Computed values

Calculations on RuF on CsCl-structured RuSi(110), mixed Ru/Si termination with optB88-vdW//rev-vdW-DF2 (remark: the same calculation in rev-vdW-DF2 missed its lab check) yield an E_form (ref. Ru(s), HF(g), H2(g)) of 0.74 eV. With HSE06 on r2SCAN geometries, we obtain for a Zn atom (bonded to 4 O and 1 H; to 5 O without the defect; 1.98 Å from the defect) at an O vacancy holding one H (charge -1; as H on metal; the missing O was bonded to 1 In and 2 Zn; nearest metals Zn at 1.8 Å, Zn at 2.0 Å, In at 2.2 Å, In at 3.2 Å and Zn at 3.3 Å) in a-In-Zn-O (cation ratio In:Zn = 1:2) (remark: such values missed their lab check; a learned potential made the glass; it may ionize in a larger cell; metals trap two of the electrons, and in HSE06 such forms are almost never as stable as charge +1) a ⁶⁷Zn quadrupole coupling C_Q (eQV_zz/h) of -10.2 MHz. Calculations on W on In's site next to a vacancy of In in InGaZnO4 in P2/m (with its cations ordered, in its lowest form at each charge) with HSE06 hybrid DFT (remark: the supercell may bias an open shell's anisotropy; not checked against measurements) yield a hydrostatic strain-induced shift in formation energy for charge state q = -1 at ΔV/V = -1.5%, with EF at the valence band maximum of -43 meV, a ΔE_form (-2% biaxial strain, (001) plane, q = -1, EF at VBM) of -248 meV, a ΔEf (q = -1, EF = E_VBM) at -1% strain under uniaxial stress along [100] of -28 meV and a ΔEf (q = -1, EF = E_VBM) at +1% strain under uniaxial stress along [100] of 19 meV. With r2SCAN meta-GGA, we obtain for TiRuGe in #46 (r2SCAN structure, axes c < a < b) a (ρ₀λ)_a, constant mean free path of 24.0 ×10⁻¹⁶ Ω m², a ρ₀λ product along b (constant mean free path approximation) of 84.5 ×10⁻¹⁶ Ω m², a ρλ along the c axis at constant λ of 59.0 ×10⁻¹⁶ Ω m² and a constant-mean-free-path ρλ (harmonic mean over the three principal axes) of 42.6 ×10⁻¹⁶ Ω m². Calculations on interstitial Pt in α-quartz SiO2 in P3221 (net spin 0 μB at charge 0 and 1 μB at charge -1) with HSE06 hybrid DFT (remark: one charge is never the lowest (negative U); such energies were too low in their lab check) yield a vertical photoionization energy for electron emission from charge state -1 of 3.43 eV and a photon energy of vertical emission on hole capture at charge -1, if radiative of 4.39 eV. With PBE0-D3(BJ)//ωB97X-D3(BJ), we obtain for the gas-phase dissociative ionization e⁻ + SiH2(NsBu2) → SiH2 + NsBu2⁺ (rearranged) + 2 e⁻ (remark: not checked against measurements) a 0 K thermochemical threshold energy of 7.51 eV. With HSE06 hybrid DFT, we obtain for wurtzite-type AlN with dysprosium substituted on 16.7% of the cation sites (stress-free, one quasi-random Al40Dy8N48 cell) a vL along c at constant D of 8.36 km/s. With rev-vdW-DF2//r2SCAN+rVV10, we obtain for the reaction Ru(tmm)(CO)3 → Ru(tmm)(CO)2* + CO* (Ru(tmm)(CO)3 = tricarbonyl(trimethylenemethane)ruthenium) at a full inhibitor layer of benzenethiol (bound by PhSH → C6H5S* + ½ H2; 5.4 per nm²), less one molecule per cell, on Cu (111), bare (1.48 nm² cell) (remark: not checked against measurements; the inhibitors move aside, over an unknown barrier) a ΔE_rxn (separated reactants → adsorbed products) of 3.48 eV. Calculations on bilayer α-In2Se3 with oppositely polarized layers (tetrahedral sides outward) sliding from AbBcA BaCcB into AbBcA CbAaC registry (sites lettered from the bottom, anions in capitals) with r2SCAN+rVV10 (remark: not checked against measurements; a layer's own planes slip at some shifts, so it may keep its form only by symmetry) yield a formation energy of a shear domain wall within the FK model of 0.706 eV/nm, a tensile DW energy (FK model) of 1.287 eV/nm and a tensile domain-wall width w from the Frenkel-Kontorova (FK) model of 6.41 nm. Calculations on the gas-phase dissociative electron attachment e⁻ + P(vinyl) → P⁻ + C2H3 with CCSD(T)//ωB97X-D3(BJ) (remark: not checked against measurements) yield a 0 K thermochemical threshold energy of 2.86 eV. With r2SCAN+rVV10, we obtain for an unsaturated bond on a Si atom bonded to three O atoms, close to the interface of SiO2 on Si0.75Ge0.25(001) strained to match Si (3.6 Å into the amorphous SiO2 from interface 2, total charge 0, reaction: Si-H + H′2 → Si-H′ + HH′) (remark: one path at one site in one model; the same calculation in HSE06 missed its lab check) a forward energy barrier of 2.35 eV, a reverse energy barrier of 2.62 eV and a reaction energy ΔEr (EFS − EIS) of -0.27 eV. With detailed balance with unit sticking on r2SCAN+rVV10//rev-vdW-DF2, we obtain for atomic I adsorbed on Si-terminated hexagonal MoSi2(10-11) (remark: the same calculation in rev-vdW-DF2 missed its lab check on binding energies; the surface itself rearranges) a base-10 logarithm of the desorption rate constant in s⁻¹ at 200 °C of -15.2, a base-10 logarithm of the desorption rate constant in s⁻¹ at 300 °C of -10.1 and a base-10 logarithm of the desorption rate constant in s⁻¹ at 400 °C of -6.5. With CCSD(T)//ωB97X-D3(BJ), we obtain for the reaction RhClBr(g) + e⁻ → RhCl⁺(g) + Br⁻(g) + e⁻ (remark: not checked against measurements) a 0 K thermochemical threshold energy of 8.33 eV. With r2SCAN meta-GGA, we obtain for a Ti atom (bonded to 6 N at 2.11 to 2.15 Å; 4.3 Å into the electrode from the electrode's outer plane) in a stack of TiN(001)/a-HfO2/TiN(001) stack with 5.2 extra O atoms per nm² (remark: one small model of the interface; the stack has a lower, rebuilt form) a Bader atomic charge QB(Ti) in the electronic ground state of 1.82 e. Calculations on one H2 molecule in amorphous AlN (at one cell's bottleneck, in a ring of 3 Al and 3 N atoms, centred 1.78 Å from the nearest atom of the undisturbed glass, closest contact H to Al 1.76 Å) with r2SCAN on r2SCAN+rVV10 geometries (remark: not checked against measurements; a learned potential made the glass; for the intact gas, which may also react with the glass) yield an Ea for permeation (highest transition state on the easiest route through the glass vs. the free gas) of 3.98 eV and a migration barrier from the lowest-energy site to the highest saddle point on the most favorable path through the glass of 3.73 eV. With ωB97M-V//ωB97X-D3(BJ), we obtain for gaseous Si(OMe)3(OAc) (name: (acetato)trimethoxysilane) an O 2p character of the orbital vacated on vertical ionization of 86 %, a C 2p character of the orbital vacated on vertical ionization of 9 % and a root-mean-square (RMS) radius of the orbital from which the electron is removed in vertical ionization of 1.7 angstrom.